low-density a-InGaZnO4 model with ρ = 4.75 g·cm⁻³, In atom (bonded to 5 O at 2.03 to 2.21 Å), defect-free, quenched sample 8 by r2SCAN with semicore states (remark: such values missed their lab check, which had only other elements; a learned potential made the glass) => quadrupole coupling C_Q of ¹¹⁵In -272 MHz